DFT results

Crystal & Symmetry & System & Functional & Result & lab value \\
\hline
HfRuNiSi$_2$ & I$\bar{4}$m2 & - & HSE06 hybrid DFT & mean density of states in a window of roughly ±0.4 eV centred on E$_F$ 0.326 states/eV per atom & - \\
Y$_2$Sc$_6$O & Fm$\bar{3}$m & - & DFT-LDA & mean density of states in a window of roughly ±0.4 eV centred on E$_F$ 1.493 states/eV per atom & - \\
YTiCu$_5$Pd & Pmm2 & - & SevenNet-l3i5 (machine-learned potential) & average volume per atom 15 Å³ per atom & - \\
Ba$_2$LaNbO$_6$ & C2/m & substitutional Ag impurity at the Nb site, substituted fraction x = 1/4 & r2SCAN+D3(BJ)-ATM & ΔE$_{sub}$ 11.6 eV & - \\
CdBr$_2$ & R$\bar{3}$m & - & HSE12s & electron effective mass m* 0.30 m₀ & - \\
Ru & R$\bar{3}$m & (0001) facet, 4.3 Å slab & r2SCAN meta-GGA & vacuum work function 5.1 eV & Ru (hcp, P63/mmc): work function 5.4 eV (single crystal, (0001) face) \\
BaNiAuP & P4/nmm & (100) facet, 3.9 Å slab & DFT (PBEsol) & valence band maximum below the vacuum level 4.6 eV & - \\
MnCo$_2$Sn & Fm$\bar{3}$m & substitutional Pb impurity at the Mn site, substituted fraction x = 1/8 & DFT-LDA & mean density of states in a window of roughly ±0.4 eV centred on E$_F$ 0.514 states/eV per atom; spin polarization around the Fermi energy 23.24 %; net spin magnetization integrated over the cell 37.41 μ_B; highest spin moment of any atom 3.489 μ_B & - \\
BeZnGe2As4 & I-4 & (100) surface, 13.8 Å film & r2SCAN+D3(BJ)-ATM & conduction band minimum below the vacuum level 4.3 eV & - \\
PbSnSSe & Cm & - & r2SCAN meta-GGA & electron effective mass m* 0.26 m₀ & - \\
Cs3RbK2Sb2 & P3m1 & - & PET-MAD-S 1.6+D3(BJ) (machine-learned potential) & C44 6.25 GPa; ν$_H$ 0.224; longitudinal wave velocity of the polycrystalline aggregate 2.410 km s⁻¹; isotropic aggregate V$_S$ 1.437 km s⁻¹; Debye temperature from elastic constants 129.6 K & - \\
Sc$_2$ZrPd$_3$ & P4/mmm & - & DFT (PBEsol) & enthalpy of formation -0.8 eV atom⁻¹ & - \\